DFT results

Within r²SCAN+U, Cd2Pt3O8 (#12) is found to have a four-phonon scattering fraction for heat-carrying modes at 300 K from the Boltzmann transport equation with r2SCAN+U of 5.7 %.
Within PBEsol, NaBa2O (Cmme) is found to have a net magnetic moment μ of 0.00 μB per atom.
Within r2SCAN, Co5Al3 (#65) is found to have a bulk modulus B0 of 190 GPa.
Sr2FePdO6 (#148) was studied in Meep, on r²SCAN, where its WGP extinction ratio at 193 nm equals 3.0 dB and its wire-grid transmittance T at λ = 193 nm equals 33 %.
Sc3ReO (C2/m) was studied in r2SCAN, where its E_f equals -1.38 eV per atom.
Within r2SCAN, Ag2BeGeO4 (#82) is found to have an E_f of -1.47 eV per atom.
In experiments on AgAsS2 (R-3), the density is 4.77 g/cm³ (trechmannite, synthetic, X-ray density). trechmannite (AgAsS2) was studied in r²SCAN+rVV10, where its theoretical density equals 4.82 g/cm³, its energy relative to competing phases equals -15 meV per atom and its cohesive energy (E_coh) equals 3.27 eV per atom.
Within r²SCAN+rVV10, Rb3Au4 (#63) is found to have an E_f of -0.27 eV per atom.
Within HSE06, LiBaSb (#194) is found to have a calculated lowest direct bandgap of 1.46 eV.
Within r2SCAN, a CsCuSe2(011) slab (#47) is found to have a surface energy γ of 0.20 J/m^2.
Al5As3S3 (#25) was studied in r²SCAN+rVV10, where its E_f equals -0.87 eV per atom.
lanthanum hexaboride (#221) was studied in r2SCAN, where its net magnetic moment μ equals 0.00 μB per atom.
CaNiGe2 (Cmcm) was studied in r2SCAN, where its electrical resistivity due to phonon scattering at 300 K in the direction of highest conductivity, calculated with r²SCAN equals 16.18 μΩ·cm, its resistivity anisotropy ρ_max/ρ_min (r2SCAN) equals 2.08, its electrical resistivity due to phonon scattering at 77 K, calculated with Ziman's formula and the r2SCAN functional equals 3.79 μΩ·cm, its temperature coefficient of the phonon-limited resistivity at 300 K in r2SCAN equals 0.356 % per K, its Drude mean free time of electrons at 300 K from the r2SCAN functional equals 9.4 fs and its ħω_p (r²SCAN) equals 4.88 eV.
NaTi(HPO4)(PO4) (#7) (temperature: 300) was studied in r²SCAN+U, where its lattice thermal conductivity along the most conductive direction at 300 K (BTE, r2SCAN+U) equals 3.59 W/m-K, its average κL at 300 K without isotope scattering (r2SCAN+U, phonon BTE) equals 2.51 W/m-K, its four-phonon scattering fraction for heat-carrying modes at 300 K from the Boltzmann transport equation with r2SCAN+U equals 20.0 %, its r2SCAN+U BTE phonon MFP at 50% thermal conductivity accumulation at 300 K equals 8.9 nm, its BTE-calculated LTC along the a axis at 300 K using r2SCAN+U equals 3.58 W/m-K and its lattice contribution to the thermal conductivity along b at 300 K (Peierls–Boltzmann equation, r2SCAN with a Hubbard U correction) equals 2.17 W/m-K.
Within r2SCAN, Cd6PtO8 (#225) is found to have a lattice thermal conductivity along the most conductive direction at 300 K (BTE, r2SCAN) of 5.25 W/m-K.
Within r²SCAN+rVV10, with independent particles, LiSb4Se7 (#164) is found to have a 248 nm k value of the film of 2.81 and an index of refraction of the film at 248 nm of 1.16.